First-principles data

crystal  symmetry  system  method  result
Ti2TaNbC4  R-3m  neutral Ti vacancy, 32-atom cell  PBEsol+DMFT  max. long-lived d moment (PM state) 0.066 μ_B; maximum equal-time d-shell moment 1.642 μ_B
FrCuO  Cmcm  -  r2SCAN  E_form -1.03 eV/atom